BaP4Te2 (Pnma), at 600 K by r2SCAN+rVV10 → median heat-carrier speed in the most thermally conductive direction 2.2 km/s, median lifetime of phonons carrying heat along the best-conducting direction 2.8 ps
hexagonal Pr7Pt3 (#186) by r²SCAN → energy of the highest-frequency phonon mode 18 meV
Na4Ga3Ge3O12Cl (P-43n) by r²SCAN → sodium phonon band centre 191 cm⁻¹, gallium phonon band centre 255 cm⁻¹, germanium phonon band centre 303 cm⁻¹, oxygen phonon band centre 473 cm⁻¹, chlorine phonon band centre 130 cm⁻¹
tetragonal CuZn2MnS4 (#121) by r²SCAN (remark: without LO-TO splitting) → ω_max(Γ) 332 cm⁻¹